Calculated properties

According to GGA-PBEsol, orthorhombic ordered Ta0.75Nb0.25S2 in Pmm2 (remark: doubtful) has a DOS within ~0.4 eV of EF of 0.623 states/eV per atom.